Q: What does HSE03 give for a neutral vacant arsenic site in ordered AlP0.75As0.25 (#115) (32-atom simulation cell, +1.5% equibiaxial strain parallel to (001)) (remark: doubtful)?
A: The calculated largest energy gap near the Fermi level is 1.045 eV and the net spin magnetization integrated over the cell is 1 μ_B.

Q: What does HSE06@PBE give for a (11-20) film of aluminium nitride (about 11 Å thick, with indium in place of the outermost aluminum)?
A: The calculated Eg is 2.20 eV.

Task: estimate the DFT (r2SCAN) result for a neutral vacant titanium site in Ti2HfN3 (#139) (30-atom supercell).
Answer: average DOS within approximately ±0.4 eV of the Fermi level 0.272 states/eV per atom

Q: What does DFT-LDA give for NiIBr (#160)?
A: The net spin moment is 0.64 Bohr magnetons per atom.

Q: What does DFT (PBE) give for MoSi2-type AlAu2(001) surface (13.1 Å slab)?
A: The average DOS within approximately ±0.2 eV of the Fermi level is 0.274 states/eV per atom.

Task: estimate the DFT (PBEsol) result for phosphorus-site silicon (next to 3 Al and 1 In) in ordered In0.625Al0.375P0.25Sb0.75 (#6) (on 1 of 4 sublattice sites).
Answer: a-axis lattice constant 8.797 Å, length of lattice vector b 4.350 Å, lattice parameter c 12.53 Å, doped-site bond distance d_avg, averaged over the 4 nearest neighbours 2.503 Å and volume change per atom 0.264 %

Q: What does MACE-MPA-0 (machine-learned potential) give for ordered Hf0.5Ti0.5N (#59)?
A: The Hill shear modulus is 134.9 GPa, the E_VRH is 345.1 GPa, the Poisson's ratio (Voigt–Reuss–Hill average) is 0.279, the vL (polycrystal) is 6.687 km/s, the transverse sound velocity vt of the polycrystalline aggregate is 3.703 km/s and the ΘD (elastic) is 556.8 K.

Q: What does SevenNet-0 (machine-learned potential) give for aluminium diboride(11-20) surface (#191) (10.5 Å slab)?
A: The surface energy is 1.43 J/m².

Q: What does DFT (PBEsol) give for barium-site lutetium in tetragonal barium dioxide (#139) (on 1 of 8 sublattice sites)?
A: The substitution energy is -0.84 eV.

Q: What does DFT (PBE) give for a (010) film of hafnium dioxide (with a thickness of about 8 Å)?
A: The E_vac − E_CBM is 1.84 eV.

Q: What does HSE06@PBE give for rock-salt caesium iodide(110) surface (8.1 Å slab)?
A: The calculated minimum direct energy gap is 4.195 eV.
In the lab, CsI (B2 (CsCl type), Pm-3m) shows a band gap of 6.4 eV (at zero pressure).

Task: estimate the HSE06@PBE result for Zn2CaAs2(11-20) surface (#164) (8.4 Å slab).
Answer: calculated Eg 1.54 eV

Task: estimate the WC result for Se substituting for S in Co3S4 (Fd-3m) (12.5% Se).
Answer: average DOS within approximately ±0.4 eV of the Fermi level 0.619 states/eV per atom

Task: estimate the PET-OMat-S (machine-learned potential) result for the neutral silicon self-interstitial in NiCoSi4 (#123) (24 atoms per supercell, pure elements as reference).
Answer: E_form 3.62 eV

Q: What does SevenNet-l3i5 (machine-learned potential) give for titanium orthosilicate(010) surface (#65) (12.7 Å slab)?
A: The surface energy is 0.84 J/m².

Q: What does SevenNet-0 (machine-learned potential) give for germanium-site gallium in GeSi2 (#164) (+1% biaxial strain in the (0001) plane (cubic {111}), 1 in 8 substituted)?
A: The substitution energy is 0.15 eV.

Task: estimate the DFT (PBE) result for scandium orthotantalate(100) surface (#65) (6.7 Å slab).
Answer: surface energy 1.28 J/m²

Task: estimate the DFT (PBE) result for a sheet of GeBi2Te4 (#160) (1L nanosheet) (remark: doubtful).
Answer: valence band maximum below the vacuum level 5.28 eV

Q: What does optB88-vdW give for C substituting for N (next to 2 B) in a sheet of AlBN2 (1 in 16) (remark: doubtful)?
A: The net spin magnetization integrated over the cell is 1 μ_B.

Task: estimate the HSE06@PBE result for the (11-20) surface of InAl2N3 (P3m1) (4.9 Å film).
Answer: E_vac − E_CBM 4.07 eV

Q: What does DFT (PBE) give for CuAu-ordered Ga0.5Al0.5As (remark: doubtful)?
A: The low-frequency dielectric constant is 13.9.

Task: estimate the rSCAN result for the (110) surface of AlSb (F-43m) (6.6 Å film).
Answer: calculated minimum direct energy gap 0.638 eV
In experiments on bulk AlSb (zincblende, F-43m), the smallest direct gap is 2.4 eV.

Q: What does DFT (PBEsol) give for a neutral vacant bismuth site in a sheet of BiSbTe3 (20 atoms per supercell, pure elements as reference) (remark: doubtful: the cell, or its vacuum, may be too small for this result)?
A: The E_form is 1.99 eV.

Q: What does DFT (PBE) give for the (11-20) surface of Nb2C (P-3m1) (7.8 Å film)?
A: The work function Φ is 3.37 eV.